Calculated properties

Ba₂MgUO₆ (space group Fm-3m, No. 225), (111)-plane biaxial strain: +2%; DFT-PBEsol; static ε<sub>r</sub> 25.6
RbAuSe (space group Cmcm), +2% biaxial strain in the (001) plane, other dimensions held; DFT-PBEsol; static ε<sub>r</sub> 9.0
BeO (space group P42/mnm), -0.5% biaxial strain in the (001) plane; DFT-PBEsol; static ε<sub>r</sub> 6.9 [measured: unstrained BeO (P63mc): static permittivity = 6.7 (at 10 GHz)]
trigonal Ca<sub>2</sub>SeF<sub>2</sub> (space group P-3m1); DFT (r2SCAN); static ε<sub>r</sub> 9.2
monoclinic NaAg<sub>2</sub>VS<sub>3</sub>Se (space group Cm); DFT-PBEsol (remark: doubtful); static ε<sub>r</sub> 5.4
cubic cesium hafnium bromide; DFT (r2SCAN); static ε<sub>r</sub> 6.4
cubic perovskite strontium lithium hydride; DFT-PBEsol; static ε<sub>r</sub> 14.6
tetragonal ordered Ga<sub>0.2</sub>Al<sub>0.8</sub>N (space group I4/m); DFT-PBEsol; static ε<sub>r</sub> 22.1
orthorhombic ordered In<sub>0.5</sub>Sc<sub>0.5</sub>N (space group Pmc2<sub>1</sub>); DFT-PBEsol; static ε<sub>r</sub> 12.6
tetragonal Cd<sub>4</sub>BeS<sub>5</sub> (space group I-4m2); DFT-PBEsol (remark: doubtful); static ε<sub>r</sub> 9.9
Hf3ZrO8 (space group I-42m); DFT (r2SCAN) (remark: doubtful: two programs disagree under PBEsol); static ε<sub>r</sub> 91.9
trigonal barium titanium selenide (space group P3m1), shear strain of +4.5% between the [0001] and [11-20] directions; DFT-PBEsol (remark: doubtful); static ε<sub>r</sub> 25.3
monoclinic ordered BeGeP<sub>1.5</sub>Sb<sub>0.5</sub> (space group C2); DFT-PBEsol (remark: doubtful); static ε<sub>r</sub> 14.1
cubic rubidium chloride (space group Fm-3m), lattice parameters set to KCl values; DFT-PBEsol; static ε<sub>r</sub> 4.3 [measured: unstrained RbCl (NaCl structure, Fm-3m): static permittivity = 4.9 (300 K, 500 Hz to 20 MHz)]
IrAlF6 (space group R-3); DFT-PBEsol; static ε<sub>r</sub> 4.8
AgHF2 (space group P63/mmc); DFT-PBEsol; static ε<sub>r</sub> 8.2
orthorhombic zinc metasilicate (space group Ibam), +2% strain applied along the [001] axis; DFT-PBEsol; static ε<sub>r</sub> 5.7
trigonal ordered Rb<sub>0.5</sub>K<sub>0.5</sub>PbP (space group P3m1); DFT-PBEsol (remark: doubtful); static ε<sub>r</sub> 13.4
orthorhombic Y<sub>3</sub>NbO<sub>7</sub> (space group Pnma); DFT (r2SCAN); static ε<sub>r</sub> 24.8
trigonal potassium fluorogermanate, (0001) plane strained biaxially by +1.2%; DFT-PBEsol; static ε<sub>r</sub> 8.1
KCNTe (space group Pbcm); DFT-PBEsol; static ε<sub>r</sub> 7.6
tetragonal LiCd<sub>2</sub>AlSe<sub>4</sub> (space group I-4); DFT-PBEsol; static ε<sub>r</sub> 9.2
tetragonal ordered Ga<sub>0.2</sub>Al<sub>0.8</sub>P<sub>0.4</sub>As<sub>0.6</sub> (space group I-4m2); DFT-PBEsol; static ε<sub>r</sub> 11.7
cubic sodium hexafluoroantimonate(V) (space group Fm-3m); DFT-PBEsol; static ε<sub>r</sub> 3.4
tetragonal CsAg<sub>2</sub>PS<sub>4</sub> (space group I-42m); DFT-PBEsol; static ε<sub>r</sub> 9.7
trigonal ordered Sc<sub>0.25</sub>In<sub>0.25</sub>Al<sub>0.5</sub>N (space group P3m1), -2% strain applied along the [0001] axis; DFT-PBEsol; static ε<sub>r</sub> 11.0
monoclinic C<sub>5</sub>H<sub>5</sub>FAtN (space group P2<sub>1</sub>/m); r2SCAN+D4; static ε<sub>r</sub> 4.9
tetragonal lithium carbodiimide (space group I4/mmm), (001) plane strained biaxially by +1%, remaining dimensions unchanged; DFT-PBEsol; static ε<sub>r</sub> 5.3
weberite-type La<sub>3</sub>NbO<sub>7</sub> (space group Pnma), (100) plane strained biaxially by +1.2%; DFT-PBEsol; static ε<sub>r</sub> 32.0
trigonal barium tetragermanate (space group P321), (11-20) plane strained biaxially by -0.8%; DFT-PBEsol; static ε<sub>r</sub> 12.1
rhombohedral potassium niobium oxide (space group R3m), (10-10) plane strained biaxially by +1%; DFT-PBEsol; static ε<sub>r</sub> 84.2 [measured: unstrained KNbO3 (perovskite, Amm2): static permittivity = 700 (298 K)]
tetragonal K<sub>2</sub>PbBr<sub>6</sub> (space group I4/m); DFT-PBEsol (remark: doubtful); static ε<sub>r</sub> 11.1